Calculated properties

| Compound | Symmetry | System | Theory | Conduction band minimum below the vacuum level [eV] |
|---|---|---|---|---|
| monoclinic CuNb3O8 | P21/c, #14 | (10-1) slab, terminated by 4 O, with Nb beneath, from the bulk band edges | r²SCAN | 4.68 |
| monoclinic AgBS2 | C2/c, #15 | (010) slab, terminated by 2 S, with Ag beneath, from the bulk band edges | HSE06 | 3.54 |
| monoclinic Ag2CdGeTeSe3 | Cm, #8 | (110) slab, terminated by half a plane of Se, with Cd beneath, from the bulk band edges | HSE06 | 4.95 |
| monoclinic CeNbO4 | - | (010) slab, terminated by 2 O, with Ce beneath, from the bulk band edges | HSE06 | 2.79 |
| V3MoO6 | R3 | (10-11) surface, ending in O over V, O and V, from the bulk band edges | r2SCAN+U | 4.05 |
| orthorhombic SrCu2S2 | Pnma, #62 | (210) slab, S-terminated, with S and Sr beneath, from the bulk band edges | r²SCAN | 3.33 |
| tetragonal CrTiMoO6 | P42nm, #102 | (100) slab, terminated by 3 O, with CrTiMo beneath, from the bulk band edges | r2SCAN+U | 5.70 |
| monoclinic AgRu(SO4)2 | C2/m, #12 | (001) slab, terminated by half a plane of Ag, with O beneath, from the bulk band edges | r²SCAN | 4.17 |
| alpha-Ca(BH4)2 | Fddd | (011) surface, ending in H over B, 3 H and Ca, from the bulk band edges | r²SCAN | 2.98 |
| orthorhombic Sr2HfS4 | Pbam, #55 | (021) slab, terminated by half a plane of S, with half a plane of S and Sr beneath, from the bulk band edges | r2SCAN+rVV10 | 3.53 |
| rhombohedral Zr2Ru3Sb2 | R3m, #160 | (01-15) slab, Sb-terminated, with Ru beneath, from the bulk band edges | r²SCAN | 3.31 |
| monoclinic CaP7 | P21/c, #14 | (10-1) slab, Ca-terminated, with 2 P beneath, from the bulk band edges | HSE06 | 3.02 |
| AuGeP | C2 | (110) surface, ending in Ge over Au, from the bulk band edges | r²SCAN | 4.20 |
| monoclinic BaTeO4 | P21/c, #14 | (100) slab, O-terminated, with Ba beneath, from the bulk band edges | HSE06 | 1.89 |
| rhombohedral Rb2PbCr2O8 | R-3m, #166 | (11-20) slab, terminated by 2 O, with Rb2PbCr2O4 beneath, from the bulk band edges | r²SCAN | 4.42 |
| monoclinic Ag2In2Te3S | C2, #5 | (110) slab, Ag-terminated, with Te beneath, from the bulk band edges | HSE06 | 4.52 |